DFT results

4H-SiC in P6<sub>3</sub>mc, hexagonal, Na incorporated on the Si sublattice, substitutional site 2a, coordination number 4 with C ligands, mean bond length at the site 1.88 Å; HSE06; nearest-neighbour distance d<sub>NN</sub> of Na (neighbour: C), charge +1 2.22 angstrom; distance of the Na atom from the lattice site, charge +1 0.04 angstrom; nearest-neighbour distance d<sub>NN</sub> of Na (neighbour: C), charge 0 2.20 angstrom; distance of the Na atom from the lattice site, charge 0 0.06 angstrom; nearest-neighbour distance d<sub>NN</sub> of Na (neighbour: C), charge -1 2.19 angstrom; distance of the Na atom from the lattice site, charge -1 0.09 angstrom
amorphous-phase HfO<sub>2</sub>, reaction Hf-O + HBr → Hf-Br + H-O of one molecule with one Hf-O bond, at one 2.12 Å bond picked as typical, with the attacked Hf bonded to 6 O, and the leaving O to 4 Hf at angles of 89°, 102° and 137° to the bond, in the product; r2SCAN+rVV10 (remark: a learned potential made the glass; other bonds change too; the molecule falls apart with no barrier); d(Hf–O) between the attacked and leaving atoms 3.46 angstrom; internuclear distance r between the attacked hafnium and the bromine of the attacking molecule 2.55 angstrom; internuclear distance r from the transferred H to the Br of the attacking molecule 2.15 angstrom; distance between the leaving-group oxygen and the transferring hydrogen 0.98 angstrom
conversion of surface-bound cyclo[C(CHC)CHCHCHCH] to cyclo[C(CHC)CCHCHCH] by O adatoms, with OH* as co-product, on Ir(111); harmonic transition-state theory on rev-vdW-DF2 (remark: this method missed its lab check on barriers; the barrier may be too low, as DFT didn't follow the whole path); log10 k<sub>fwd</sub> (s⁻¹ per site, unit coverages) at 200 °C -1.6; log10 k<sub>fwd</sub> (s⁻¹ per site, unit coverages) at 300 °C 1.0; log10 k<sub>fwd</sub> (s⁻¹ per site, unit coverages) at 400 °C 2.8; log10(k<sub>rev</sub>/s⁻¹) at 300 °C, per site at unit coverages 7.5
single Li atom on freestanding 1H-WSe<sub>2</sub> monolayer with one Se vacancy in the top Se layer; rev-vdW-DF2 on r2SCAN+rVV10 geometries (remark: the same calculation in r2SCAN+rVV10 missed its lab check; the path crosses beside the opening); penetration transition-state energy vs. free atom 1.58 eV; energy of the penetration transition state referenced to the adatom on the pristine sheet 2.61 eV
H abstraction from AlH(N(CH<sub>3</sub>)<sub>3</sub>)* by the Cu(111) surface giving Al(N(CH<sub>3</sub>)<sub>3</sub>)* + H*; harmonic transition-state theory on r2SCAN+rVV10//rev-vdW-DF2 (remark: the same calculation in rev-vdW-DF2 missed its lab check on barriers); log10 k<sub>fwd</sub> (s⁻¹) at 200 °C 11.2; log10 k<sub>fwd</sub> (s⁻¹) at 300 °C 11.5; log10 k<sub>fwd</sub> (s⁻¹) at 400 °C 11.7; log10(k<sub>rev</sub>/s⁻¹) at 300 °C, per site at unit coverages 11.5
Zn/Nb co-doped rocksalt GaN with 8.33% Zn and 4.17% Nb on the cation sites, stress-free, Ga<sub>42</sub>Zn<sub>4</sub>Nb<sub>2</sub>N<sub>48</sub> SQS supercell, one configuration; r2SCAN+rVV10; Bader charge of Ga (average) 1.75 e; Bader charge of Nb (average) 2.50 e; Bader charge of Zn (average) 1.22 e; Bader charge of N (average) -1.74 e
phosphosilicate glass with one P to eight Si (modelled as Si32P4O74), reaction P-O + H2 → P-H + H-O of one molecule with one P-O bond, at one 1.59 Å bond picked as typical, with the attacked P bonded to 4 O, and the leaving O to 2 P at an angle of 133° to the bond, at the transition state; r2SCAN+rVV10 (remark: the glass is a bond-switching model; the highest of 2 saddles; the H passes by way of another atom; a higher saddle may lie on the way); net Bader charge of the phosphorus atom under attack 3.68 e; atoms-in-molecules (AIM) net charge of the leaving oxygen -1.56 e; AIM charge on the attacking hydrogen atom from the reactant molecule -0.43 e; atoms-in-molecules (AIM) net charge of the transferred hydrogen 0.47 e
unsupported 2-cation-layer Hf<sub>0.5</sub>Zr<sub>0.5</sub>O<sub>2</sub> (100) slab cleaved from the centrosymmetric orthorhombic Pbcn phase, orientation given in the axes of a 4.9 × 5.7 × 5.2 Å cell, Hf planes alternating with Zr planes, both faces clean; r2SCAN+rVV10 (remark: not checked against measurements; the film left that phase as it relaxed, and what it became depends on the search); layer-averaged bond length for cation layer 1 (layer 1 outermost, both faces averaged) 2.042 angstrom